Computed values

[LAK on r²SCAN geometries] amorphous InGaZnO4, O atom (bonded to 3 In and 1 Ga; 3.10 Å from the defect) at interstitial H (charge -1; as H on metal; nearest metals Ga at 1.8 Å, In at 2.0 Å, Ga at 2.9 Å, In at 2.9 Å and In at 3.0 Å) (remark: such values missed their lab check; a learned potential made the glass; usually not the lowest form at this charge): quadrupole coupling C_Q of ¹⁷O = -1.67 MHz
[r²SCAN+rVV10] amorphous SiO2, one NO molecule, at one cell's lowest site, centred 3.19 Å from the nearest atom of the undisturbed glass, closest contact N to O 2.97 Å, at rest (remark: a learned potential made the glass; the search can miss sites where the gas takes an electron or reacts): harmonic wavenumber of the guest with the glass held still (highest mode) = 1980 cm-1, harmonic wavenumber of the guest with the glass held still (2nd highest mode) = 120 cm-1, harmonic wavenumber of the guest with the glass held still (3rd highest mode) = 80 cm-1, harmonic wavenumber of the guest with the glass held still (4th highest mode) = 50 cm-1, harmonic wavenumber of the guest with the glass held still (5th highest mode) = 50 cm-1
[r²SCAN ΔSCF] amorphous Al2O3 between TiN(001) electrodes, Al atom (bonded to 5 O at 1.94 to 2.08 Å and 1 N at 2.04 Å; 2.3 Å into the amorphous Al2O3 from the electrode's outer plane) in a stack (remark: atoms' shifts narrowly missed their lab check; one small model of the interface; the stack has a lower, rebuilt form; the oxide's binding energies are probably too high): core-level Al 2p binding energy (from the Fermi level, calibrated to one measured line) = 76.17 eV
[GGA-PBEsol] w-ZnO:Ca with Ca at 8.33% of cation sites, stress-free, one quasi-random Zn44Ca4O48 cell, uniform polarization reversal through the layered hexagonal structure (remark: not checked against measurements): switching barrier = 104.4 meV per formula unit, energy of the reversed state relative to the start, with the dopants left in place = 0.0 meV per formula unit, spontaneous polarization (half the charge switched along c) = 81.4 μC/cm²
[rev-vdW-DF2] silicon (100)-(2×1) surface with one OH group and one hydrogen atom per dimer and the groups lined up on one side of the row, band of the Hf-Cl stretch of Cl bonded to Hf (2 modes per cell) at the reacting site after the step O-H* + HfCl4 → O-HfCl3* + HCl, 1.2 nm² cell (remark: the product may have lower forms): mean length of the stretching bonds = 2.353 Å
[r²SCAN] H at the (11-21)[1-100] symmetric tilt grain boundary in hcp Ru, interstitial, 4.77 solute atoms per nm² (remark: the solute's site lies off the boundary plane): shortest H-Ru distance = 1.84 Å, Bader charge of the H solute = -0.22 e, expansion normal to the boundary, relative to the clean one = 0.07 Å
[r²SCAN] Cu-for-W substitution at the (112)[1-10] symmetric tilt grain boundary in WSi₂ with the C11b structure, substituting on the most compressed W site, one solute atom per 0.82 nm² (remark: not checked against measurements): segregation energy from a substitutional site in bulk WSi2 (negative if bound) = -0.52 eV
[rev-vdW-DF2] *PFO → *PO + *F over Rh(111) (remark: this method missed its lab check): activation barrier from the adsorbed reactant = 0.88 eV
[r²SCAN on r²SCAN+rVV10 geometries] clean Cu(111) surface, C atom (bonded to 2 H, C and S) of intact adsorbed EtSH, coverage 1.14 per nm²: Bader charge of C (ground state) = -0.09 e, Bader charge of C (with the core hole, counting its charge) = -1.08 e, adsorbate's gain of Bader electrons with the core hole (which overstates the charge transfer) = 0.59
[r²SCAN+rVV10] silicon (110) passivated with hydrogen except at the sites involved, reaction SiH2CH3* + H* → SiH2* + CH4(g) (elimination from an adsorbed fragment; the group's CH3 leaves with the other site's H) at two bonded surface atoms (Ge-SiH2CH3 and Ge-H), 1.25 nm² cell (remark: not checked against measurements; the path's product lies well above the lowest): reaction energy (to the separated products) = 1.79 eV, reaction energy (to the adsorbed products, before desorption) = 1.65 eV, desorption energy of the gaseous product = 0.14 eV
[HSE06 on r²SCAN geometries] amorphous multicomponent oxide with In, Ga and Zn cations in a mole ratio of 3:1:2, O atom (bonded to 2 In, 1 Ga and 1 Zn; 3.50 Å from the defect) at interstitial H (charge -1; as a hydroxyl; nearest metals Ga at 2.4 Å, In at 2.6 Å, Zn at 2.7 Å, In at 2.7 Å and In at 2.9 Å) (remark: such values missed their lab check; a learned potential made the glass; metals trap two of the electrons, and in HSE06 such forms are almost never as stable as charge +1; includes a lasting rearrangement of the glass): quadrupole coupling C_Q of ¹⁷O = -1.98 MHz
[DFT-LDA] perovskite CaTiO3, (001) film at 0% biaxial strain, space group Pnma, pseudocubic axes a ≤ b (remark: not checked against measurements): lattice constant a = 3.767 Å, lattice constant b = 3.767 Å, lattice constant c = 3.771 Å, volume per formula unit = 53.49 Å³, mean bond angle at the anions that join octahedra = 153.0 degrees, largest deviation of a cell angle from 90° = 1.2 degrees
[GGA-PBEsol] Co in P6₃/mmc, (0001) cleavage through a layer of interstitial C, 4.78 C per nm² or 1 per 4 primitive cells of the plane, neutral cell, cut between atomic planes 1.98 Å apart: largest atomic magnetic moment (at a rigid opening of 2.2 Å) = 1.86 μB, largest atomic magnetic moment (rigidly separated, far apart) = 1.86 μB
[r²SCAN ΔSCF on HSE06 geometries] HfO₂ on SiO₂ (both amorphous, model 2), O atom (bonded to 2 Si at 1.62 to 1.63 Å with an angle of 122°; 5.5 Å into the amorphous SiO2 from the interface) in a stack (remark: atoms' shifts narrowly missed their lab check; one small model of the interface; includes this model's interface dipole): core-level O 1s binding-energy shift (relative to the mean line inside the amorphous HfO2) = 1.80 eV
[r²SCAN] amorphous In-Ga-Zn oxide (In:Ga:Zn = 1:2:1), Ga atom (with a share of the trapped electrons; neighbours O at 1.85, 1.87 and 1.95 Å; nearest metal In at 2.56 Å; 1.63 Å from the defect) at an O vacancy (charge 0; the missing O was bonded to 1 In, 2 Ga and 1 Zn; nearest metals Ga at 1.6 Å, In at 1.7 Å, Ga at 2.1 Å, Zn at 2.5 Å and Zn at 3.6 Å) (remark: not checked against measurements; a learned potential made the glass; with the core hole its sign may differ): initial-state Ga 1s binding-energy shift (relative to its element's mean in the defect-free film) = -0.15 eV, initial-state Ga 1s binding-energy shift (relative to the same atom without the defect) = -0.08 eV
[r²SCAN+rVV10] GaSe monolayer, free-standing, with one top-side Se point vacancy and one Mg atom, where it lands from below: Bader charge of Mg = 1.61 e, Hirshfeld moment of Mg = 0.00 μB, net spin moment = 0 μB, shortest Mg-Se distance = 2.46 Å
[rev-vdW-DF2] reaction Al(C2H5)2(Cp)* → Al(C2H5)2* + (Cp)* on Al-terminated Al3Ta(110) (remark: this method missed its lab check): activation barrier from the adsorbed reactant = 0.17 eV, energy of the transition state relative to the gas-phase reactant = -0.72 eV
[CCSD(T)//ωB97X-D3(BJ)] gas-phase ion-pair formation e⁻ + Et2O → OEt⁻ + C2H5⁺ + e⁻, parent molecule: diethyl ether (remark: not checked against measurements): thermochemical threshold energy at 0 K = 10.05 eV
[HSE] wurtzite BeO in P6₃mc, Hf(Be) center, charge +2: distance from Hf to O (the 3 nearest O) = 1.90 Å, distance from Hf to O (the 4th nearest O) = 1.94 Å
[r²SCAN] Ge, Bi(Ge)–V(Ge), net spin 1 μB at charge -2 and 0 μB at charge -3 (remark: depends on the cell's size; one charge would lose its carrier to a band; such energies were too low in their lab check): vertical emission energy if radiative (hole capture at charge -3) = 0.44 eV
[r²SCAN on r²SCAN+rVV10 geometries] substrate-free HfO₂ film with a thickness of 8 cation layers, cut parallel to the (011) plane of the polar Pca21 crystal, polar axis c, with 1 HCl taken up on each face per 37 Å² cell (remark: not checked against measurements): energy of the crystal that it was cut from relative to the bulk monoclinic (P21/c) phase = 61.7 meV per cation
[ωB97X-D3(BJ)] gaseous HfCpCl2⁺, singlet, cation of: dichloro(cyclopentadienyl)hafnium: Hirshfeld charge on the Hf atom = 0.88 e, Hirshfeld charge on the cyclopentadienyl ligand = 0.33 e, Hirshfeld charge on each Cl atom = -0.10 e
[ωB97M-V//ωB97X-D3(BJ)] gas-phase dissociative electron attachment e⁻ + SiMeBr3 → SiBr3⁻ + CH3 (remark: not checked against measurements): thermochemical threshold energy at 0 K = 0.70 eV
[RPBE//r²SCAN+rVV10] surface-fluorinated wurtzite ZnO(10-10), θ(F) = 11.9 nm⁻², reaction Zn* + 2 F* + Hhfac(g) → Zn vacancy + ZnF(hfac)(g) + HF(g) at a top Zn atom (originally bonded to 4 F and 1 O), 1.34 nm² cell (remark: r2SCAN+rVV10 missed its lab check on which materials etch; the surface is metastable, as it has a lower form): overall reaction energy per atom removed = 1.17 eV
[rev-vdW-DF2] diethylzinc on a clean palladium (111) surface, coverage 0.95 per nm², reacted: split into ZnC2H5 (on Pd) and C2H5 (on Pd), 1 Zn-C bond opened: shortest bond from adsorbate Zn to surface Pd = 2.51 Å
[r²SCAN] amorphous multicomponent oxide with In, Ga and Zn cations in a mole ratio of 1:3:2, O atom (bonded to 2 Ga and 1 Zn; 3.74 Å from the defect) at an O vacancy (charge +2; the missing O was bonded to 1 Ga and 2 Zn; nearest metals Zn at 2.4 Å, Zn at 2.6 Å, Ga at 2.8 Å, Ga at 3.4 Å and Ga at 3.4 Å) (remark: not checked against measurements; a learned potential made the glass; without the cell's charged background, about 0.2 eV higher per unit of positive charge; with the core hole its sign may differ): initial-state O 1s binding-energy shift (relative to its element's mean in the defect-free film) = 0.35 eV, initial-state O 1s binding-energy shift (relative to the same atom without the defect) = 0.08 eV
[optB88-vdW//rev-vdW-DF2] the reaction Ir(C2H4)2(Cp)* + O* → Ir(cyclo[CCHCHCHCH])(C2H4)2* + OH* on Ir(211) (remark: this method puts whole depositions too far uphill): reaction energy (each species adsorbed separately) = -1.60 eV
[HSE] monoclinic (P21/c) HfO2 with Cr on 12.5% of the cation sites and compensating vacancies on 3.12% of the O sites, stress-free, one quasi-random Hf28Cr4O62 cell (remark: not checked against measurements): calculated band gap (counting any defect levels) = 3.58 eV
[r²SCAN-D4/SMD//B3LYP-D4] aqueous cleavage of the Si-O bond of Si(OH)3-OB(OH)3⁻ (a cluster model of borosilicate glass) by HF with H3O⁺, 3 further explicit waters, etchant at 1 mol/L, its parts already together, associative path (remark: this method missed its lab check): Gibbs energy barrier at 25 °C (largest rise from the reactants or any minimum reached first) = 48.4 kJ/mol, log10 of the Eyring rate per bond in s⁻¹ (25 °C, 1 mol/L of preassociated etchant) = 4.3
[CCSD(T)//ωB97X-D3(BJ)] the gas-phase dissociative electron attachment e⁻ + Nb(O)H → NbO + H⁻ (remark: not checked against measurements; some of this molecule's thresholds have a large triples correction): thermochemical threshold energy at 0 K = 1.98 eV
[HSE] β-Si₃N₄ in P6₃/m, C(N)–Hᵢ, in its lowest form at each charge (remark: the pair may not be bound; a charge isn't stable at this strain; not checked against measurements): change in formation energy at -2% biaxial strain in the (001) plane (charge +2, Fermi level at the valence band top) = 596 meV
[r²SCAN] a-Al₂O₃/a-InGaZn₄O₇ interface with a nearby oxygen vacancy, 0.2 Å into the amorphous Al2O3 from interface 1, at a site bonded to 1 Al + 1 Ga + 2 Zn, Fermi level at the VBM of amorphous InGaZn4O7, against O2 molecules (remark: one site in one model; a nearby site is lower; a lower state of another sort isn't counted; not checked against measurements): formation energy (charge +1) = 3.57 eV